First-principles data

Q: What does MACE-MPA-0 (machine-learned potential) give for Y2SnSe4 [C2/m]?
A: The bulk modulus K is 42 GPa.

Q: What does PBEsol give for TlSeS [P21/c]?
A: The me* is 0.75 m_0.